ωB97M(2)//PBE0-D3(BJ) gives the gas-phase reaction TeH(SMe) → Te + MeSH (remark: not checked against measurements; the products need a change of spin) a Δ‡H at 298 K (one step) of 126.6 kJ/mol.

r²SCAN-D4//PBE0-D3(BJ) predicts that the gas-phase reaction SiH(NMe2)3 + NH3 → SiH(NH2)(NMe2)2 + HNMe2 (remark: not checked against measurements; the barrier from the reactants' complex may be much higher) has a ΔH^‡ at 298 K for one step, referenced to isolated reactants of 94.4 kJ/mol.

ωB97M(2)//PBE0-D3(BJ) gives the gas-phase reaction VCl4 + H2O → VCl3(OH) + HCl (remark: not checked against measurements; the barrier from the reactants' complex may be much higher) a ΔH^‡ at 298 K for one step, referenced to isolated reactants of 46.0 kJ/mol.

r²SCAN-D4//PBE0-D3(BJ) gives the gas-phase reaction Si(CH3)3(OC(CF3)(CHC(CF3)(O))) → Si(CH2)(CH3)(OC(CF3)(CHC(CF3)(O))) + CH4 (remark: the same calculation in ωB97M-V missed its lab check on main-group barriers) a one-step enthalpy of activation, 298 K of 319.1 kJ/mol.

r²SCAN-D4//PBE0-D3(BJ) gives the gas-phase reaction Pt(MeCp)Me3 + NH3 → PtMe3(NH2) + MeCpH (remark: not checked against measurements; the saddle lies below the separated products; the barrier from the reactants' complex may be much higher) a ΔH^‡ at 298 K for one step, referenced to isolated reactants of 93.1 kJ/mol.

ωB97M-V predicts that the gas-phase reaction cyclo[C(CH3)(SiH3)CHCHCHCH] → cyclo[CH(CH3)CHCHCHCH] + SiH2 (remark: this method missed its lab check on main-group barriers) has a one-step enthalpy of activation, 298 K of 286.7 kJ/mol and a ΔS‡(298 K, 1 bar), single step of 14 J/(mol K).

ωB97M(2)//PBE0-D3(BJ) gives the gas-phase reaction B(OtBu)3 + NH3 → B(NH2)(OtBu)2 + tBuOH (remark: not checked against measurements; the barrier from the reactants' complex may be much higher) a ΔH^‡ at 298 K for one step, referenced to isolated reactants of 116.4 kJ/mol.

PW6B95-D3(BJ)//ωB97X-D3(BJ) gives the gas-phase reaction Si(CH3)2(N(CH3)2)2 + cyclo[NHSiH2NHSiH2] → Si(CH3)2(N(CH3)2)(cyclo[NSiH2NHSiH2]) + HN(CH3)2 (second reactant: a molecular model of a silazane ring of two Si; surface modeled: silicon nitride) (remark: not checked against measurements; a structure keeps a stray imaginary mode) an enthalpic barrier at 298 K from infinitely separated reactants along the singlet reaction path of 109.6 kJ/mol.

ωB97M-V//ωB97X-D3(BJ) predicts that the metathesis reaction ZrCl4 + SiH2I2 → ZrCl3I + SiH2ClI in the gas phase (remark: not checked against measurements) has an enthalpic barrier at 298 K from infinitely separated reactants along the singlet reaction path of 79.1 kJ/mol.

ωB97M-V//ωB97X-D3(BJ) predicts that the gas-phase reaction MoCp2 + SiH3OH → MoH(OSiH3)Cp2 (second reactant: a molecular model of a lone silanol, in its smallest model; surface modeled: silica) (remark: not checked against measurements) has an activation enthalpy ΔH‡ at 298 K for the triplet pathway from isolated reactants of 106.7 kJ/mol.

CCSD(T)//ωB97X-D3(BJ) predicts that the metathesis reaction SnCl4 + Al(CH3)3 → Sn(CH3)Cl3 + Al(CH3)2Cl in the gas phase (remark: not checked against measurements; its basis overbinds saddles with such heavy atoms, so the barrier is probably too low) has an enthalpic barrier at 298 K from infinitely separated reactants along the singlet reaction path of -6.7 kJ/mol.

ωB97M(2)//PBE0-D3(BJ) gives the gas-phase reaction BH2N(C(CH3)(NCH3))(CH3) → CH3NC(CH3)NCH2 + BH3 (remark: the same calculation in ωB97M-V missed its lab check on main-group barriers; the saddle lies below the separated products) a one-step enthalpy of activation, 298 K of 142.6 kJ/mol.

PBE0-D3(BJ)//ωB97X-D3(BJ) predicts that the gas-phase reaction HCl + SiH(OSiH3)3 → H2 + SiCl(OSiH3)3 (second reactant: a molecular model of a hydride; surface modeled: silica) (remark: not checked against measurements) has an enthalpic barrier at 298 K from infinitely separated reactants along the singlet reaction path of 117.7 kJ/mol.

ωB97M-V//PBE0-D3(BJ) predicts that the gas-phase reaction TiCp(OMe)3 + SiH4 → TiCpH(OMe)2 + SiH3(OMe) (remark: not checked against measurements) has a ΔH^‡ at 298 K for one step, referenced to isolated reactants of 46.0 kJ/mol, a one-step Gibbs free energy barrier at 298 K and 1 bar relative to the separated reactants of 99 kJ/mol, a one-step Gibbs free energy barrier at 500 K and 1 bar relative to the separated reactants of 134 kJ/mol and a one-step Gibbs free energy barrier at 700 K and 1 bar relative to the separated reactants of 169 kJ/mol.

rev-vdW-DF2//ωB97M-V predicts that the gas-phase reaction Si(CH3)3(OC(CF3)(CHC(CF3)(O))) → Hhfac + Si(CH2)(CH3)2 (Hhfac: hexafluoroacetylacetone (enol)) (remark: the same calculation in ωB97M-V missed its lab check on main-group barriers; the saddle lies below the separated products) has a one-step enthalpy of activation, 298 K of 259.1 kJ/mol.

r²SCAN-D4//PBE0-D3(BJ) predicts that the gas-phase reaction BiH2(NMe2) → BiH3 + MeN=CH2 (remark: not checked against measurements) has a Δ‡H at 298 K (one step) of 246.7 kJ/mol.

PW6B95-D3(BJ)//ωB97X-D3(BJ) predicts that the metathesis reaction SiF4 + AlH3 → SiHF3 + AlH2F in the gas phase (remark: not checked against measurements) has an enthalpic barrier at 298 K from infinitely separated reactants along the singlet reaction path of -14.6 kJ/mol.

PW6B95-D3(BJ)//ωB97X-D3(BJ) gives the metathesis reaction Si(CH3)4 + Zn(C2H5)2 → Si(CH2CH3)(CH3)3 + Zn(C2H5)(CH3) in the gas phase (remark: not checked against measurements) an enthalpic barrier at 298 K from infinitely separated reactants along the singlet reaction path of 200.2 kJ/mol.

PW6B95-D3(BJ)//ωB97X-D3(BJ) gives the metathesis reaction RhCl(PF3)2 + Si2H6 → RhH(PF3)2 + SiH3SiH2Cl in the gas phase (remark: not checked against measurements; the saddle lies below the separated products) an enthalpic barrier at 298 K from infinitely separated reactants along the singlet reaction path of -66.5 kJ/mol.

PBE0-D3(BJ)//ωB97X-D3(BJ) gives the gas-phase oxidative addition Rh(hfac)(CO)2 + SiH4 → RhH(SiH3)(hfac)(CO)2 (hfac: hexafluoroacetylacetonate) (remark: the same calculation in ωB97M-V missed its lab check on activation energies) an enthalpic barrier at 298 K from infinitely separated reactants along the singlet reaction path of 44.5 kJ/mol.

ωB97M-V//PBE0-D3(BJ) predicts that the gas-phase reaction InH2(SH) → InH + H2S (remark: not checked against measurements) has a Δ‡H at 298 K (one step) of 208.0 kJ/mol, an activation Gibbs energy ΔG‡ at 298 K and 1 bar for a single step of 205 kJ/mol, an activation Gibbs energy ΔG‡ at 500 K and 1 bar for a single step of 203 kJ/mol and an activation Gibbs energy ΔG‡ at 700 K and 1 bar for a single step of 202 kJ/mol.

r²SCAN-D4//PBE0-D3(BJ) predicts that the gas-phase reaction La(iPr)3 → LaH(iPr)2 + propene (remark: not checked against measurements; the saddle lies below the separated products) has a Δ‡H at 298 K (one step) of 64.7 kJ/mol.

PBE0-D3(BJ) gives the gas-phase reaction Rh(C5Me5)(chd) + NH3 → Rh(NH2)(chd) + C5Me5H (chd: 1,3-cyclohexadiene) (remark: not checked against measurements; the saddle lies below the separated products; the barrier from the reactants' complex may be much higher) a ΔH^‡ at 298 K for one step, referenced to isolated reactants of 176.9 kJ/mol and an entropy change from separated reactants to the transition state of one step (298 K, 1 bar) of -160 J/(mol K).

ωB97M-V//PBE0-D3(BJ) predicts that the gas-phase reaction CoI2 + H2 → CoHI + HI (remark: not checked against measurements; the saddle lies below the separated products; spin-orbit coupling is treated only roughly; oxidative addition wasn't searched) has a ΔH^‡ at 298 K for one step, referenced to isolated reactants of 136.1 kJ/mol, a one-step Gibbs free energy barrier at 298 K and 1 bar relative to the separated reactants of 159 kJ/mol, a one-step Gibbs free energy barrier at 500 K and 1 bar relative to the separated reactants of 175 kJ/mol and a one-step Gibbs free energy barrier at 700 K and 1 bar relative to the separated reactants of 192 kJ/mol.